First-principles data

formula, space group, theory, remark, mean atomic volume [Å³/atom]
NbSbCl, R3m, optB88-vdW, -, 23.6
SnTi₃Se₈, P4̄, BLYP, doubtful: it relaxed to a cell whose proportions differ from the given one's by over 8%, 36.5